Calculated properties

Task: estimate the bond-order (force field) result for wurtzite CdTe in P63mc (-0.8% biaxial strain in the (10-10) plane).
Answer: energy relative to the unstrained cell 0.869 meV/atom and mean in-plane stress, positive in tension -0.509 GPa

Task: estimate the DFT-PBEsol result for PbSn2S3 in P-3m1 (-2.25% uniaxial strain along [1-100], other dimensions held).
Answer: energy relative to the unstrained cell 4.405 meV/atom and uniaxial stress, positive in tension -2.427 GPa

Q: What does DFT-r2SCAN give for MgHg2S3 in Cc (+1.2% uniaxial strain parallel to [010])?
A: The energy relative to the unstrained cell is 0.517 meV/atom and the uniaxial stress, positive in tension is 0.585 GPa.

Q: What does DFT-r2SCAN give for Au in Fm-3m (-1.2% uniaxial strain parallel to [110]) (remark: doubtful: the k-mesh, or the interpolation on it, may be too coarse)?
A: The energy relative to the unstrained cell is 0.008 meV/atom and the uniaxial stress, positive in tension is -0.778 GPa.

Q: What does r2SCAN+D3(BJ) give for LiH3O2 in C2/m (biaxially strained by +1.5% in the (001) plane, cell otherwise fixed)?
A: The energy relative to the unstrained cell is 0.113 meV/atom and the mean in-plane stress, positive in tension is 1.349 GPa.

Q: What does SevenNet-0 (machine-learned potential) give for ScMnPt2 in P4/mmm (under biaxial strain of -3.6% in the (001) plane)?
A: The energy relative to the unstrained cell is 16.56 meV/atom and the mean in-plane stress, positive in tension is -5.377 GPa.

Q: What does EAM (force field) give for PtNiCu2Al6 in P3m1 (under biaxial strain of +0.5% in the (0001) plane)?
A: The energy relative to the unstrained cell is 0.346 meV/atom and the mean in-plane stress, positive in tension is 0.696 GPa.

Q: What does DFT-r2SCAN give for anhydrous phase B (Mg14Si5O24) (under biaxial strain of +2% in the (001) plane)?
A: The energy relative to the unstrained cell is 8.197 meV/atom and the mean in-plane stress, positive in tension is 6.535 GPa.

Task: estimate the GFN1-xTB (tight binding) result for ordered InAs0.5P0.5 in P4/mmm (+2.25% shear deformation between [001] and [110]).
Answer: energy relative to the unstrained cell 0.262 meV/atom and shear stress 0.212 GPa

Q: What does PET-OMAD-S+D3(BJ) (machine-learned potential) give for C14H12N2O4 in P-1 (-0.8% biaxial strain in the (001) plane)?
A: The energy relative to the unstrained cell is 0.043 meV/atom and the mean in-plane stress, positive in tension is -0.095 GPa.

Q: What does DFT-r2SCAN give for Ba3SrNb2O9 in P63/mmc (+1% biaxial strain in the (0001) plane)?
A: The energy relative to the unstrained cell is 1.530 meV/atom and the mean in-plane stress, positive in tension is 1.721 GPa.

Task: estimate the PET-OMat-S (machine-learned potential) result for beta-BBO (BaB2O4) (+1% uniaxial strain parallel to [0001]).
Answer: energy relative to the unstrained cell 0.185 meV/atom and uniaxial stress, positive in tension 0.388 GPa